With DFT (r2SCAN), we obtain for a Ga atom (bonded to 5 O; to 6 O without the defect; 2.47 Å from the defect) at an O vacancy (charge 0; the missing O was bonded to 2 In and 2 Ga; nearest metals Ga at 1.5 Å, In at 1.9 Å, In at 2.3 Å, Ga at 2.5 Å and Ga at 3.4 Å) in amorphous In-Ga oxide (In:Ga = 1:2) (remark: such values missed their lab check; a learned potential made the glass; the sign means little, as η is near 1) a C_Q(⁷¹Ga) of -19.6 MHz and an asymmetry parameter η of the electric field gradient tensor of 0.97.
With HSE06 on r²SCAN geometries, we obtain for a Ga atom (bonded to 5 O; 2.80 Å from the defect) at interstitial H (charge -1; as a hydroxyl; nearest metals In at 2.6 Å, Zn at 2.6 Å, Ga at 2.7 Å, Ga at 2.8 Å and In at 3.0 Å) in am-InGaZnO₄ (remark: such values missed their lab check; a learned potential made the glass; metals trap two of the electrons, and in HSE06 such forms are almost never as stable as charge +1; includes a lasting rearrangement of the glass; the sign means little, as η is near 1) a C_Q(⁷¹Ga) of -23.4 MHz.
With LAK on r²SCAN geometries, we obtain for a Ga atom (bonded to 5 O at 1.86 to 2.14 Å) in amorphous indium gallium zinc oxide with an atomic ratio of In:Ga:Zn = 1:2:1 (defect-free, melt-quenched sample 2) (remark: such values missed their lab check; a learned potential made the glass) a C_Q(⁷¹Ga) of 12.4 MHz.
With HSE06 on r²SCAN geometries, we obtain for a Ga atom (bonded to 4 O; 3.46 Å from the defect) at interstitial H (charge +1; as a hydroxyl; nearest metals Zn at 2.4 Å, Zn at 2.4 Å, In at 2.7 Å, In at 3.4 Å and Ga at 3.5 Å) in amorphous indium gallium zinc oxide with an atomic ratio of In:Ga:Zn = 2:2:1 (remark: such values missed their lab check; a learned potential made the glass) a C_Q(⁷¹Ga) of -22.5 MHz.
With LAK on r²SCAN geometries, we obtain for a Ga atom (bonded to 5 O; 3.18 Å from the defect) at an O vacancy (charge +2; the missing O was bonded to 1 In and 2 Ga; nearest metals In at 2.1 Å, Ga at 2.2 Å, Ga at 2.3 Å, Ga at 2.7 Å and Ga at 3.2 Å) in amorphous In-Ga oxide (In:Ga = 1:1) (remark: such values missed their lab check; a learned potential made the glass; includes a lasting rearrangement of the glass) a C_Q(⁷¹Ga) of 25.9 MHz.
Calculations on a Ga atom (bonded to 4 O; 3.90 Å from the defect) at an O vacancy (charge +2; the missing O was bonded to 2 Ga and 1 Zn; nearest metals Zn at 2.7 Å, Ga at 2.7 Å, Ga at 3.1 Å, Zn at 3.7 Å and Ga at 3.8 Å) in amorphous Ga-Zn oxide (Ga:Zn = 1:1) with HSE06 on r²SCAN geometries (remark: such values missed their lab check; a learned potential made the glass) yield a C_Q(⁷¹Ga) of 10.2 MHz.
Calculations on a Ga atom (bonded to 4 O at 1.80 to 2.00 Å) in amorphous indium gallium zinc oxide with an atomic ratio of In:Ga:Zn = 1:4:1 (defect-free, melt-quenched sample 2) with DFT (r2SCAN) (remark: such values missed their lab check; a learned potential made the glass; the sign means little, as η is near 1) yield a C_Q(⁷¹Ga) of -25.4 MHz and an asymmetry parameter η of the electric field gradient tensor of 0.93.
With LAK on r²SCAN geometries, we obtain for a Ga atom (bonded to 4 O; 3.97 Å from the defect) at an O vacancy holding two H (charge +2; as one H on metal and a hydroxyl; the missing O was bonded to 1 In, 1 Ga and 1 Zn; nearest metals Ga at 1.8 Å, Zn at 2.1 Å, In at 2.1 Å, Ga at 3.0 Å and Zn at 3.6 Å) in amorphous indium gallium zinc oxide with an atomic ratio of In:Ga:Zn = 2:1:1 (remark: such values missed their lab check; a learned potential made the glass; includes a lasting rearrangement of the glass; the sign means little, as η is near 1) a C_Q(⁷¹Ga) of 18.9 MHz.
Calculations on a Ga atom (bonded to 4 O; 3.54 Å from the defect) at an O vacancy holding two H (charge 0; as two H on metals; the missing O was bonded to 1 Ga and 3 Zn; nearest metals Zn at 2.0 Å, Zn at 2.1 Å, Ga at 2.6 Å, Zn at 2.8 Å and Zn at 3.3 Å) in amorphous In-Ga-Zn oxide (In:Ga:Zn = 1:3:6) with DFT (r2SCAN) (remark: such values missed their lab check; a learned potential made the glass) yield a C_Q(⁷¹Ga) of 15.8 MHz and an asymmetry parameter η of the electric field gradient tensor of 0.75.
With LAK on r²SCAN geometries, we obtain for a Ga atom (bonded to 4 O at 1.80 to 1.89 Å) (the 3rd highest in coupling of 4 such) in amorphous In-Ga-Zn oxide (In:Ga:Zn = 1:3:2) (defect-free, quenched sample 4) (remark: such values missed their lab check; a learned potential made the glass) a C_Q(⁷¹Ga) of -18.2 MHz.
Calculations on a Ga atom (bonded to 4 O; to 5 O without the defect; 3.69 Å from the defect) at an O vacancy (charge +2; the missing O was bonded to 3 Ga and 1 Zn; nearest metals Ga at 1.9 Å, Zn at 2.4 Å, Ga at 2.4 Å, Ga at 2.5 Å and Ga at 3.2 Å) in amorphous Ga-Zn oxide (Ga:Zn = 5:1) with LAK on r²SCAN geometries (remark: such values missed their lab check; a learned potential made the glass) yield a C_Q(⁷¹Ga) of -15.9 MHz.
Calculations on a Ga atom (bonded to 4 O; 3.35 Å from the defect) at an O vacancy holding one H (charge +1; as H on metal; the missing O was bonded to 4 In; nearest metals In at 2.1 Å, In at 2.3 Å, In at 2.3 Å, In at 2.5 Å and Ga at 3.5 Å) in amorphous In-Ga-Zn oxide (In:Ga:Zn = 3:1:2) with LAK on r²SCAN geometries (remark: such values missed their lab check; a learned potential made the glass) yield a C_Q(⁷¹Ga) of 18.5 MHz.
Calculations on a Ga atom (bonded to 4 O; 3.78 Å from the defect) at interstitial H (charge +1; as a hydroxyl; nearest metals Zn at 2.5 Å, In at 2.6 Å, Ga at 2.6 Å, In at 3.3 Å and Ga at 3.4 Å) in amorphous In-Ga-Zn oxide (In:Ga:Zn = 4:2:3) with LAK on r²SCAN geometries (remark: such values missed their lab check; a learned potential made the glass; includes a lasting rearrangement of the glass) yield a C_Q(⁷¹Ga) of 13.4 MHz.
Calculations on a Ga atom (bonded to 4 O at 1.82 to 1.89 Å) in amorphous indium gallium zinc oxide with an atomic ratio of In:Ga:Zn = 10:1:1 (defect-free, melt-quenched sample 2) with HSE06 on r²SCAN geometries (remark: such values missed their lab check; a learned potential made the glass) yield a C_Q(⁷¹Ga) of 17.2 MHz.
With DFT (r2SCAN), we obtain for a Ga atom (bonded to 5 O; 3.00 Å from the defect) at interstitial H (charge -1; as H on metal; nearest metals Ga at 1.5 Å, Ga at 2.3 Å, Ga at 3.0 Å, Ga at 3.4 Å and Ga at 3.5 Å) in amorphous Ga2O3 (remark: such values missed their lab check; a learned potential made the glass; usually not the lowest form at this charge; includes a lasting rearrangement of the glass) a C_Q(⁷¹Ga) of 5.7 MHz and an asymmetry parameter η of the electric field gradient tensor of 0.35.
Calculations on a Ga atom (neighbours O at 1.86, 1.89 and 1.89 Å; H at 1.53 Å; nearest metal In at 3.00 Å; 1.53 Å from the defect) at an O vacancy holding two H (charge 0; as two H on metals; the missing O was bonded to 1 In and 2 Ga; nearest metals Ga at 1.8 Å, In at 2.2 Å, Ga at 2.5 Å, Ga at 2.9 Å and Ga at 3.5 Å) in amorphous In-Ga-O with In:Ga = 3:1 with LAK on r²SCAN geometries (remark: such values missed their lab check; a learned potential made the glass) yield a C_Q(⁷¹Ga) of -33.4 MHz and an asymmetry parameter η of the electric field gradient tensor of 0.24.
With LAK on r²SCAN geometries, we obtain for a Ga atom (bonded to 4 O; 3.38 Å from the defect) at interstitial H (charge +1; as a hydroxyl; nearest metals Ga at 2.4 Å, Ga at 2.7 Å, In at 2.8 Å, Ga at 3.1 Å and Ga at 3.4 Å) in amorphous indium gallium zinc oxide with an atomic ratio of In:Ga:Zn = 3:2:1 (remark: such values missed their lab check; a learned potential made the glass) a C_Q(⁷¹Ga) of 14.6 MHz.
Calculations on a Ga atom (bonded to 5 O at 1.90 to 2.07 Å) in amorphous In-Ga-Zn oxide (In:Ga:Zn = 4:1:1) (defect-free, quenched sample 4) with DFT (r2SCAN) (remark: such values missed their lab check; a learned potential made the glass) yield a C_Q(⁷¹Ga) of -11.5 MHz and an asymmetry parameter η of the electric field gradient tensor of 0.52.
With LAK on r²SCAN geometries, we obtain for a Ga atom (bonded to 4 O; 3.02 Å from the defect) at an O vacancy (charge 0; the missing O was bonded to 1 Ga and 2 Zn; nearest metals Zn at 1.3 Å, Ga at 1.8 Å, Zn at 2.8 Å, Ga at 3.0 Å and Zn at 3.1 Å) in amorphous Ga-Zn-O with Ga:Zn = 2:1 (remark: such values missed their lab check; a learned potential made the glass; includes a lasting rearrangement of the glass) a C_Q(⁷¹Ga) of 20.2 MHz.
Calculations on a Ga atom (with a share of the trapped electrons; neighbours O at 1.87, 1.87 and 1.98 Å; nearest metal In at 2.71 Å; 2.09 Å from the defect) at an O vacancy holding one H (charge -1; as H on metal; the missing O was bonded to 1 Ga and 2 Zn; nearest metals Zn at 2.0 Å, Zn at 2.0 Å, Ga at 2.1 Å, In at 2.6 Å and Ga at 3.3 Å) in amorphous indium gallium zinc oxide with an atomic ratio of In:Ga:Zn = 5:1:3 with LAK on r²SCAN geometries (remark: such values missed their lab check; a learned potential made the glass; metals trap two of the electrons, and in HSE06 such forms are almost never as stable as charge +1; the sign means little, as η is near 1) yield a C_Q(⁷¹Ga) of 15.5 MHz and an asymmetry parameter η of the electric field gradient tensor of 0.81.
Calculations on a Ga atom (neighbours O at 1.91, 1.93, 1.93, 1.96 and 1.97 Å; nearest metal Zn at 2.77 Å; 3.17 Å from the defect) at interstitial H (charge +1; as a hydroxyl; nearest metals Zn at 2.5 Å, Zn at 2.5 Å, Zn at 2.7 Å, Zn at 2.9 Å and Zn at 3.2 Å) in amorphous Ga-Zn-O with Ga:Zn = 1:2 with LAK on r²SCAN geometries (remark: such values missed their lab check; a learned potential made the glass; includes a lasting rearrangement of the glass) yield a C_Q(⁷¹Ga) of 18.3 MHz and an asymmetry parameter η of the electric field gradient tensor of 0.79.